boron antimonide(110) surface in F4̄3m, 7.4 Å slab / r²SCAN+D3(BJ) / ionization energy: 4.88 eV
Ga₂AlAs₃ in Pm / revPBE+D3(BJ) (remark: doubtful: it includes the strain energy of another functional's geometry) / energy of formation: -0.33 eV/atom
WRuO4 in Cmmm, (100) surface, 13.5 Å film / r2SCAN meta-GGA (remark: doubtful: it includes the strain energy of another functional's geometry) / surface energy: 1.46 J/m2
WCo(112̄0) surface in P6̄m2, 8.1 Å slab / r2SCAN meta-GGA (remark: doubtful) / work function: 4.21 eV
rhombohedral indium sesquioxide(0001) surface, 9.7 Å slab / GGA-PBE / ionization energy: 6.53 eV; vs experiment: In2O3 (Ia-3): ionisation energy = 8.15 eV
L1₁-ordered PtCu, Ag_Cu defect, 25% Ag doping / GGA-PBE / density of states within about 0.4 eV of the Fermi level: 0.503 states/eV per atom
Li₂BaSi(100) surface in Pmmn, 7.0 Å slab / GGA-PBE / surface energy: 0.70 J/m2
CoGe in Pm-3m / GGA-PBEsol (remark: doubtful) / density of states within about 0.4 eV of the Fermi level: 0.667 states/eV per atom / spin polarisation near the Fermi level: -30.73 %